crystal & space group & functional & electron occupation of the 3d subshell per zinc atom & normalized first moment of the occupied Zn 3d projected density of states about E$_{F}$ [eV] & electron occupation of the 4s subshell per gallium atom & normalized first moment of the occupied Ga 4s projected density of states about E$_{F}$ [eV] & electron occupation of the 4p subshell per gallium atom & normalized first moment of the occupied Ga 4p projected density of states about E$_{F}$ [eV] \\
\hline
orthorhombic Ga$_{4}$Mg$_{2}$Zn$_{3}$ & Fmmm & r2SCAN meta-GGA & 10 & -8.06 & 1.4 & -5.97 & 2.5 & -4.02 \\